Computed values

Formula	Symmetry	Case	Functional	Magnetization M [Bohr magnetons per atom]
Zr2FeIn	P4/mmm	-	PBEsol+SOC	0.16
ordered Mn2Ga0.5Al2.5	C2/m	-	r2SCAN+rVV10	1.14
Fe2Ir3Zn	P4/mmm	-	PBEsol+SOC	0.59
Ir2Ni3	R-3m	(10-11) surface, 4.5 Å film	DFT-LDA	0.46
Cs2IrClBr5(100) surface	I4mm	d_slab = 3.7 Å	HSE	0.11
Fe10Si	-	thin film exposing the (100) face, ca. 10 Å thick	HSE	2.58
PdNi4Cu4	I4/mmm	(001) surface, 3.5 Å film	r2SCAN+rVV10	0.33
Ti3Cr2N5	Immm	-	GGA-PBEsol	0.41
PtNi3(010) surface	C2/m	d_slab = 3.9 Å	PBEsol+SOC	0.68
CoPd	-	thin film exposing the (0001) face, ≈8-Å-thick layer, film plane {111} in the underlying cubic frame, outermost Pd exchanged for Ag	rMS-RPBEl	0.90
Fe2Ir(110) surface	C2/m	d_slab = 5.3 Å	HISS	2.55
A15 iron(001) surface	-	d_slab = 5.0 Å	r²SCAN	2.87